## single cobalt adatom on Ru(0001) whose surface layer is a quarter W
DFT (PBEsol) results
remark: not checked against measurements; the added element's arrangement is assumed
minimum activation energy for surface diffusion by hopping: 0.308 eV

## In adatom on Ta(100)
DFT (PBEsol) results
remark: the same calculation in r2SCAN+rVV10 missed its lab check on barriers
minimum activation energy for surface diffusion by hopping: 0.895 eV